r²SCAN gives NbFeRuAl [P4/nmm] a net moment of 0.00 μB/atom.
r²SCAN gives ordered Cs$_3$In$_{0.5}$Ga$_{0.5}$Sb$_2$ [P2$_1$/m, monoclinic] a net moment of 0.00 μB/atom.
r²SCAN gives the zirconium tungsten nitride Zr$_3$W$_2$N$_8$ [Cmce, orthorhombic] a net moment of 0.00 μB/atom.
HSE06 predicts that Be4SeS3 [I-42m] has a net moment of 0.00 μB/atom.
HSE06 gives SrGe$_7$N$_{10}$ [Pc, monoclinic] a net moment of 0.00 μB/atom.
HSE06 gives monoclinic CuO a net moment of 0.00 μB/atom.
r²SCAN predicts that PtGa intermetallic [P$\bar{6}$2m, hexagonal] has a net moment of 0.00 μB/atom.
r²SCAN predicts that Ca$_2$TlIn intermetallic [Fm$\bar{3}$m, cubic] has a net moment of 0.00 μB/atom.
PBEsol gives Lu3Sc2Ge3 [P63/mcm] a net moment of 0.00 μB/atom.
rev-vdW-DF2 predicts that PbBiAsF2 [R3m] has a net moment of 0.00 μB/atom.
r²SCAN gives the titanium tungsten carbide TiWC$_2$ [R$\bar{3}$m, rhombohedral] a net moment of 0.00 μB/atom.
r²SCAN predicts that Tl$_3$IO$_6$ [R3, rhombohedral] has a net moment of 0.00 μB/atom.
r2SCAN+rVV10 predicts that the potassium yttrium telluride KYTe$_4$ [P4/nbm, tetragonal] has a net moment of 0.00 μB/atom.
r²SCAN predicts that the manganese platinum oxide MnPtO$_4$ [I4$_1$md, tetragonal] has a net moment of 0.00 μB/atom.
r²SCAN predicts that the niobium gallium silicide NbGaSi [Fdd2, orthorhombic] has a net moment of 0.00 μB/atom.
r²SCAN gives Pt$_8$Si$_3$B [Cm, monoclinic] a net moment of 0.00 μB/atom.